Simulation summary

DD-PBE0 on HSE06 geometries gives strontium at the lanthanum position paired with a vacant oxygen site (SrLa–VO) in A-lanthanum(III) oxide (charge 0, spin 1/2, on the O site with 6 La at a mean 2.73 Å, about Cs symmetry, nucleus: Sr with 6 O at 2.38 to 2.87 Å, part of the defect, 5.65 Å from the atom with the most spin) a ⁸⁷Sr quadrupolar coupling constant CQ of 52.1 MHz and a Voronoi spin population of the atom of 0.109 electrons.